First-principles data

We ran DD-PBE0 on one Cl atom replacing one O atom in a-InGaZnO₄ at a reduced density of 4.75 g/cm³ (where the host O had one 1.81 Å bond to Ga and two bonds to In of 2.05 and 2.21 Å) (remark: a learned potential made the glass; not checked against measurements; one site in one model; may include the glass's own relaxation; the ion has left its site, so it's more like an interstitial near a neutral vacancy) and found that its transition level below conduction band (+1/-1) is 0.81 eV.